hydroxylated α-Al2O3(1-102) with 4.1 terminal and 4.1 bridging OH per nm², etch step *Al + *OH + HI(g) → *Al-I + H2O(g) (HI turning OH into H2O), 1.22 nm² surface cell by HSE06-D3(BJ)//r2SCAN+rVV10 (remark: not checked against measurements; a better way to the gas may need less) → desorption energy E_des of the volatile product 1.44 eV
α-quartz SiO2(0001) with 9.7 F per nm², etch step (*O)SiF3 + *Si-F → *O-*Si + SiF4(g) (SiF4 leaving, with a neighbour's F; once the site has reacted with 1 HF), 1.44 nm² cell by rev-vdW-DF2//r2SCAN+rVV10 (remark: r2SCAN+rVV10 missed its lab check on desorption; a better way to the gas may need less) → desorption energy E_des of the volatile product 0.34 eV
H-saturated Si(100)-(2×1) dimer surface, one H per dimer atom, reaction Si-H* + Co(iPr-amd)2 → Si-Co(iPr-amd)* + HiPr-amd (ligand exchange on a hydrogen-ended surface; iPr-amd = N,N'-diisopropylacetamidinato), 1.18 nm² surface cell by HSE06-D3(BJ)//r2SCAN+rVV10 (remark: not checked against measurements) → energy of desorption of the gaseous product 1.62 eV
hydroxylated h-La2O3(0001) with 10.0 OH/nm², reaction O-H* + O-AlMeCl* → (O)2AlCl* + CH4 (later ligand exchange; following O-H* + AlMe2Cl → O-AlMeCl* + CH4; the grafted Al is bonded to one O and one OH of the surface), 1.20 nm² surface cell by rev-vdW-DF2//r2SCAN+rVV10 (remark: not checked against measurements; includes a rearrangement after desorption) → energy of desorption of the gaseous product -0.46 eV
β-Si3N4(0001) (NH2: 6.0 nm⁻², NH: 6.0 nm⁻²), etch step (*N)2(*NH)Si(OH) + H2O(g) + NH3(g) → (*N)(*NH)Si(OH)2 + *NH + NH3(g) (H2O breaking the Si-N back bond (to *N), with NH3 as the proton's relay), 1.50 nm² surface cell by HSE06-D3(BJ)//r2SCAN+rVV10 (remark: not checked against measurements; a better way to the gas may need less) → desorption energy E_des of the volatile product 0.31 eV
fluorinated monoclinic ZrO2(-111), with 18.0 F per nm², ligand transfer F* + BBr3 → Br* + BFBr2, which hands Br to a top Zr atom (originally bonded to 5 F and 3 O), 1.33 nm² cell by rev-vdW-DF2//r2SCAN+rVV10 (remark: not checked against measurements; includes a rearrangement after desorption; the starting site has a lower form; the surface is metastable, as it has a lower form) → ΔE_des of the gaseous product -0.36 eV